Simulation summary

| Formula | Space group | Functional | Volume [Å3/atom] |
|---|---|---|---|
| YCu3Se3 | #148 | r2SCAN meta-GGA | 19.7 |
| SrNi2GeP | #107 | r2SCAN meta-GGA | 16.9 |
| Fe3Rh4Zn | #166 | r2SCAN meta-GGA | 13.4 |
| Cu2ZnAlSe4 | #121 | r2SCAN meta-GGA | 21.6 |